amorphous multicomponent oxide with In, Ga and Zn cations in a mole ratio of 1:4:1, Ga atom (bonded to 6 O; 3.47 Å from the defect) at interstitial H (charge +1; as a hydroxyl; nearest metals Ga at 2.3 Å, In at 2.8 Å, Ga at 3.0 Å, Zn at 3.1 Å and Ga at 3.2 Å)
functional: r2SCAN meta-GGA
remark: not checked against measurements; a learned potential made the glass; includes a lasting rearrangement of the glass; without the cell's charged background, about 0.2 eV higher per unit of positive charge; with the core hole its sign may differ
Ga 1s BE shift (initial state only) vs. mean Ga BE of the defect-free film: -0.18 eV
change in the atom's initial-state Ga 1s binding energy on introducing the defect: 0.03 eV

amorphous In-Ga-O with In:Ga = 1:1, Ga atom (bonded to 4 O; 2.62 Å from the defect) at an O vacancy with one H 2.5 Å away (charge -1; as H on metal; the missing O was bonded to 3 In; the metals nearest to the vacant site are In at 1.6 Å, In at 1.9 Å, In at 2.2 Å, Ga at 3.2 Å and In at 3.5 Å)
functional: r2SCAN meta-GGA
remark: not checked against measurements; a learned potential made the glass; metals trap two of the electrons, and in HSE06 such forms are almost never as stable as charge +1; without the cell's charged background, about 0.2 eV higher per unit of positive charge; with the core hole its sign may differ
Ga 1s BE shift (initial state only) vs. mean Ga BE of the defect-free film: -0.28 eV
change in the atom's initial-state Ga 1s binding energy on introducing the defect: -0.12 eV

amorphous multicomponent oxide with In, Ga and Zn cations in a mole ratio of 1:3:2, Ga atom (bonded to 4 O; 3.22 Å from the defect) at interstitial H (charge +1; as a hydroxyl; nearest metals Zn at 2.3 Å, In at 2.6 Å, Ga at 2.8 Å, Zn at 2.9 Å and Ga at 2.9 Å)
functional: r2SCAN meta-GGA
remark: not checked against measurements; a learned potential made the glass; includes a lasting rearrangement of the glass; without the cell's charged background, about 0.2 eV higher per unit of positive charge; with the core hole its sign may differ
Ga 1s BE shift (initial state only) vs. mean Ga BE of the defect-free film: 0.04 eV
change in the atom's initial-state Ga 1s binding energy on introducing the defect: -0.07 eV

amorphous Ga-Zn oxide (Ga:Zn = 1:1), Ga atom (bonded to 5 O; to 4 O without the defect; 2.55 Å from the defect) at interstitial H (charge -1; as a hydroxyl; nearest metals Zn at 2.4 Å, Zn at 2.5 Å, Ga at 2.6 Å, Ga at 2.8 Å and Zn at 3.0 Å)
functional: r2SCAN meta-GGA
remark: not checked against measurements; a learned potential made the glass; metals trap two of the electrons; includes a lasting rearrangement of the glass; without the cell's charged background, about 0.2 eV higher per unit of positive charge; with the core hole its sign may differ
Ga 1s BE shift (initial state only) vs. mean Ga BE of the defect-free film: 0.06 eV
change in the atom's initial-state Ga 1s binding energy on introducing the defect: -0.15 eV

amorphous Ga-Zn-O with Ga:Zn = 5:1, Ga atom (bonded to 4 O; to 5 O without the defect; 1.82 Å from the defect) at an O vacancy (charge +2; the missing O was bonded to 3 Ga; nearest metals Ga at 1.8 Å, Ga at 2.4 Å, Ga at 2.6 Å, Ga at 2.9 Å and Ga at 3.3 Å)
functional: r2SCAN meta-GGA
remark: not checked against measurements; a learned potential made the glass; includes a lasting rearrangement of the glass; without the cell's charged background, about 0.2 eV higher per unit of positive charge; with the core hole its sign may differ
Ga 1s BE shift (initial state only) vs. mean Ga BE of the defect-free film: 0.14 eV
change in the atom's initial-state Ga 1s binding energy on introducing the defect: 0.01 eV

amorphous In-Ga-O with In:Ga = 1:5, Ga atom (bonded to 4 O; 2.71 Å from the defect) at an O vacancy (charge +2; the missing O was bonded to 1 In and 2 Ga; nearest metals Ga at 2.2 Å, In at 2.3 Å, Ga at 2.7 Å, Ga at 2.9 Å and Ga at 3.3 Å)
functional: r2SCAN meta-GGA
remark: not checked against measurements; a learned potential made the glass; without the cell's charged background, about 0.2 eV higher per unit of positive charge; with the core hole its sign may differ
Ga 1s BE shift (initial state only) vs. mean Ga BE of the defect-free film: 0.30 eV
change in the atom's initial-state Ga 1s binding energy on introducing the defect: 0.41 eV

amorphous multicomponent oxide with In, Ga and Zn cations in a mole ratio of 2:3:1, Ga atom (bonded to 4 O; to 5 O without the defect; 2.84 Å from the defect) at an O vacancy holding one H (charge +1; as H on metal; the missing O was bonded to 1 In and 2 Ga; nearest metals Ga at 1.8 Å, In at 1.9 Å, Ga at 2.8 Å, Ga at 3.3 Å and Ga at 3.4 Å)
functional: r2SCAN meta-GGA
remark: not checked against measurements; a learned potential made the glass; without the cell's charged background, about 0.2 eV higher per unit of positive charge; with the core hole its sign may differ
Ga 1s BE shift (initial state only) vs. mean Ga BE of the defect-free film: 0.40 eV
change in the atom's initial-state Ga 1s binding energy on introducing the defect: 0.13 eV

amorphous multicomponent oxide with In, Ga and Zn cations in a mole ratio of 1:2:1, Ga atom (bonded to 4 O; 2.89 Å from the defect) at interstitial H (charge +1; as a hydroxyl; nearest metals Ga at 2.4 Å, Ga at 2.8 Å, Ga at 2.8 Å, Zn at 2.8 Å and Ga at 2.9 Å)
functional: r2SCAN meta-GGA
remark: not checked against measurements; a learned potential made the glass; includes a lasting rearrangement of the glass; without the cell's charged background, about 0.2 eV higher per unit of positive charge; with the core hole its sign may differ
Ga 1s BE shift (initial state only) vs. mean Ga BE of the defect-free film: 0.52 eV
change in the atom's initial-state Ga 1s binding energy on introducing the defect: 0.52 eV

amorphous In-Ga-Zn oxide (In:Ga:Zn = 3:2:1), Ga atom (neighbours O at 1.84, 1.90, 1.93 and 1.95 Å; H at 1.69 Å; nearest metal Zn at 2.93 Å; 1.69 Å from the defect) at an O vacancy with one H 6.8 Å away (charge +1; as H on metal; the missing O was bonded to 2 In, 1 Ga and 1 Zn; the metals nearest to the vacant site are Zn at 1.9 Å, In at 1.9 Å, Ga at 2.3 Å, In at 2.5 Å and In at 3.4 Å)
functional: r2SCAN meta-GGA
remark: not checked against measurements; a learned potential made the glass; includes a lasting rearrangement of the glass; without the cell's charged background, about 0.2 eV higher per unit of positive charge; with the core hole its sign may differ
Ga 1s BE shift (initial state only) vs. mean Ga BE of the defect-free film: -0.26 eV
change in the atom's initial-state Ga 1s binding energy on introducing the defect: 0.22 eV

amorphous Ga-Zn oxide (Ga:Zn = 2:1), Ga atom (bonded to 4 O; 2.60 Å from the defect) at an O vacancy holding one H (charge -1; as H on metal; the missing O was bonded to 3 Ga; nearest metals Ga at 1.5 Å, Ga at 1.7 Å, Ga at 2.1 Å, Zn at 3.6 Å and Ga at 3.6 Å)
functional: r2SCAN meta-GGA
remark: not checked against measurements; a learned potential made the glass; metals trap two of the electrons; without the cell's charged background, about 0.2 eV higher per unit of positive charge; with the core hole its sign may differ
Ga 1s BE shift (initial state only) vs. mean Ga BE of the defect-free film: -0.18 eV
change in the atom's initial-state Ga 1s binding energy on introducing the defect: -0.07 eV

amorphous Ga2O3, Ga atom (bonded to 5 O; 3.91 Å from the defect) (the higher in shift of 2 such) at an O vacancy holding one H (charge +1; as H on metal; the missing O was bonded to 3 Ga; nearest metals Ga at 1.7 Å, Ga at 1.9 Å, Ga at 2.8 Å, Ga at 2.9 Å and Ga at 3.2 Å)
functional: r2SCAN meta-GGA
remark: not checked against measurements; a learned potential made the glass; without the cell's charged background, about 0.2 eV higher per unit of positive charge; with the core hole its sign may differ
Ga 1s BE shift (initial state only) vs. mean Ga BE of the defect-free film: 0.14 eV
change in the atom's initial-state Ga 1s binding energy on introducing the defect: 0.06 eV

amorphous In-Ga oxide (In:Ga = 1:2), Ga atom (bonded to 5 O; 3.76 Å from the defect) at an O vacancy with one H 3.6 Å away (charge -1; as H on metal; the missing O was bonded to 1 In and 2 Ga; the metals nearest to the vacant site are In at 1.5 Å, Ga at 1.7 Å, In at 2.5 Å, Ga at 3.0 Å and Ga at 3.3 Å)
functional: r2SCAN meta-GGA
remark: not checked against measurements; a learned potential made the glass; metals trap two of the electrons, and in HSE06 such forms are almost never as stable as charge +1; without the cell's charged background, about 0.2 eV higher per unit of positive charge; with the core hole its sign may differ
Ga 1s BE shift (initial state only) vs. mean Ga BE of the defect-free film: -0.03 eV
change in the atom's initial-state Ga 1s binding energy on introducing the defect: -0.29 eV

amorphous In-Ga-O with In:Ga = 2:1, Ga atom (neighbours O at 1.82, 1.87, 1.95, 2.02 and 2.13 Å; nearest metal In at 3.03 Å), melt-quench model no. 8, without defects
functional: r2SCAN meta-GGA
remark: not checked against measurements; a learned potential made the glass
Ga 1s BE shift (initial state only) vs. mean Ga BE of the defect-free film: -0.12 eV